Computed values

Formula, Case, Theory, Remark, Shortest F-La bond length between adsorbate and surface [Å], Largest change in Xe-F bond length on adsorption [Å]
adsorption of XeF₂ on bare hexagonal La₂O₃(0001), "adsorbed as the whole molecule, 0.83 per square nanometre", r2SCAN+rVV10, "at best metastable, as a reacted form is lower in r2SCAN+rVV10", 2.63, 0.046